With PBE, we obtain for AgAl3(001) [C2/m] (14.4 Å film) (remark: doubtful: it includes the strain energy of another functional's geometry) a γ_surf of 0.95 J m⁻².
With SevenNet-l3i5 (machine-learned potential), we obtain for MgCdS2(11-20) [P3m1] (8.1 Å film) a γ_surf of 0.42 J m⁻².
With PBEsol, we obtain for WMoN2(100) [Imm2] (7.1 Å film) a γ_surf of 2.23 J m⁻².
Calculations on the (100) surface of Sc4InN5 [C2/m] (18.4 Å film) with PBEsol yield a γ_surf of 3.32 J m⁻².
With MACE-MPA-0 (machine-learned potential), we obtain for the (100) surface of Li2BaSi [Pmmn] (9.3 Å film) a γ_surf of 0.54 J m⁻².
With PET-OMAD-S (machine-learned potential), we obtain for 2H-GaAs(10-10) (10.4 Å film) a γ_surf of 0.56 J m⁻². Measurements on GaAs (F-43m) find a surface energy of 0.76 J/m² (single crystal, (110) face, double cantilever beam).
Calculations on CsRb3(110) [Fm-3m] (8.0 Å film) with PBEsol yield a γ_surf of 0.09 J m⁻².
Calculations on Hg2ZnTe3(010) [Imm2] (6.9 Å film) with Stillinger-Weber (force field) yield a γ_surf of 0.44 J m⁻².
Calculations on the (110) surface of LiRh2As [Fm-3m] (4.1 Å film) with LDA (remark: doubtful: it includes the strain energy of another functional's geometry) yield a γ_surf of 1.45 J m⁻².
Calculations on the (11-20) surface of TaSiC2 [P3m1] (9.7 Å film) with PET-OMat-S (machine-learned potential) yield a γ_surf of 1.78 J m⁻².
With LDA, we obtain for SnGeO4(110) [I4_1md] (9.2 Å film) (remark: doubtful: it includes the strain energy of another functional's geometry) a γ_surf of 1.36 J m⁻².
With PBE+D3(BJ), we obtain for Ba2LaSbO6(010) [C2/m] (9.1 Å film) a γ_surf of 1.52 J m⁻².
Calculations on AlPS4(100) [I-4] (8.3 Å film) with PBEsol yield a γ_surf of 0.37 J m⁻².
With SevenNet-0 (machine-learned potential), we obtain for MnCoB2(100) [Pmn2_1] (9.0 Å film) a γ_surf of 2.49 J m⁻².
Calculations on TaNb2WO8(010) [Cmm2] (10.5 Å film) with PBEsol yield a γ_surf of 1.29 J m⁻².
Calculations on InGaSb2(010) [Cm] (8.6 Å film) with PBEsol yield a γ_surf of 0.46 J m⁻².